Simulation summary

A freestanding sheet of Mg4I5Br3 was studied in DFT (LDA) (remark: doubtful: the cell and its end members may not have kept one structure), where its energy of mixing from MgI2 and MgBr2 as such sheets equals 10.31 meV/atom.